DFT results

Crystal & Symmetry & Method & Result \\
\hline
FePt$_{3}$Cu$_{2}$ & Cmmm & r2SCAN meta-GGA & compression modulus 215 GPa \\
Ag$_{2}$Bi$_{2}$NpS$_{6}$ & C2/m & r2SCAN+rVV10 & electron density-of-states effective mass 7.8 m0; effective conduction band density of states (300 K) 5.4e+20 per cm³; ΔE to next CB (same spin) 0.01 eV; hole effective mass m$_{p}$* 0.56 m0; density-of-states mass m$_{d}$* for holes 0.85 m0; 300 K effective density of valence-band states N$_{V}$ 2e+19 per cm³ \\
arsenic(III) selenide & Pnma & r2SCAN+rVV10 shifted to the HSE06 gap & calculated absorption onset energy minus bandgap 0.12 eV; threshold energy for direct absorption of 10 per micrometer 1.78 eV; direct-transition absorption coefficient α(589 nm) 23 per μm; ideal solar cell efficiency for a 0.5 μm thick absorber with direct absorption only 28.5 % \\
Mg$_{3}$(TeO$_{3}$)$_{2}$Cl$_{2}$ & C2/m & HSE06 hybrid DFT & calculated E$_{g}$^dir 4.82 eV; calculated band gap including spin-orbit coupling 4.79 eV; calculated E$_{g}$^dir (with SOC) 4.81 eV \\
Zr2InSb3 & P-4m2 & r2SCAN meta-GGA & elastic modulus c$_{11}$ 161 GPa; elastic modulus c$_{12}$ 67.7 GPa; elastic modulus c$_{13}$ 49.7 GPa; elastic modulus c$_{33}$ 170 GPa; elastic modulus c$_{44}$ 38.7 GPa; elastic modulus c$_{66}$ 93.1 GPa \\
Cs$_{3}$AmO$_{2}$Cl$_{4}$ & C2/c & r2SCAN+rVV10 & O-site V$_{zz}$ 3.90 ×10²¹ V/m²; η of the EFG at O 0.02; unsigned quadrupole coupling constant (QCC) of O 2.41 MHz; highest O NQR frequency 0.724 MHz \\
Y$_{2}$Co(SO$_{4}$)$_{2}$(TeO$_{3}$)$_{2}$ & P-1 & HSE06 hybrid DFT & calculated band-gap energy 4.59 eV \\
Ba$_{3}$Sr$_{2}$Ir & C2/c & r2SCAN+rVV10 & log-log slope of magnetic moment versus volume -0.62; incompressibility K 12.5 GPa \\